[DFT-r2SCAN] GaAs (F-43m), interstitial H at the As core of the Lomer edge dislocation, Burgers vector 1/2⟨110⟩, line along ⟨110⟩, glide plane (001), core structure: 5/7 ring, one defect per 16.0 Å of line (remark: this method missed its lab check in Si; may be much too strong, as the cell's other dislocations add to the shear; the clean dislocation would itself be charged; includes the potential of a charged line, which depends on the cell; the crystal between the cell's cores is strongly sheared): defect–dislocation binding energy (>0 attractive), Fermi level 47% up the band gap, core charge -1, bulk charge +1 = 0.93 eV
[HSE06 on r2SCAN geometries] Si (Fd-3m, No. 227), vacancy-type Frank partial with interstitial Mo at its core,, Burgers vector 1/3⟨111⟩, line along ⟨110⟩, fault plane (111), core structure: 5/7 ring, with every atom fourfold, one defect per 15.4 Å of line (remark: the same calculation in r2SCAN missed its lab check): segregation energy to the dislocation for charge state 0, sign chosen so that positive means attraction = 1.14 eV, segregation energy to the dislocation for charge state +1, sign chosen so that positive means attraction = 1.24 eV
[DFT-r2SCAN] SiC (P63mc), Cl on C's site at the C core of the basal 30° Shockley partial, 4H polytype, Burgers vector 1/3⟨1-100⟩, line along ⟨11-20⟩, glide plane (0001), core structure: glide set, with its core atoms paired along the line, one defect per 12.3 Å of line (remark: this method missed its lab check in Si): segregation energy to the dislocation with EF at VBM + 0.44 eV, sign chosen so that positive means attraction = 2.40 eV, segregation energy to the dislocation with EF at VBM + 1.85 eV, sign chosen so that positive means attraction = 4.53 eV
[DFT-r2SCAN] Ge (Fd-3m), Ni on Ge's site at the 90° Shockley partial, Burgers vector 1/6⟨112⟩, line along ⟨110⟩, glide plane (111), core structure: glide set, with the single-period reconstruction, one defect per 16.1 Å of line (remark: this method missed its lab check in Si; the clean core has a lower form, which was corrected for): segregation energy to the dislocation for charge state -1, sign chosen so that positive means attraction = 1.06 eV, segregation energy to the dislocation for charge state 0, sign chosen so that positive means attraction = 1.09 eV